r2SCAN run on AgO4I [I-42m] finished: calculated smallest direct gap = 0.976 eV
PBE+D3(BJ) run on gallium aluminum arsenide Ga3AlAs4 [Pm], Zn substitutional on Ga (Zn_Ga) (site 2 of 3), 16.7% Zn finished: calculated widest gap near the Fermi level = 0.435 eV, calculated gap between filled and empty levels = 0.000 eV; vs lab value: Ga0.75Al0.25As (alloy, F-43m): band gap = 1.81 eV (film, 300 K, direct, reflectivity)
r2SCAN run on SiO2, (100) film, about 8 Å thick, with S for the outermost O finished: calculated smallest direct gap = 2.079 eV
PW91 run on CuPt-ordered In2PAs (11-20) [R3m], 6.3 Å film (remark: doubtful: it includes the strain energy of another functional's geometry) finished: surface energy = 0.55 J/m2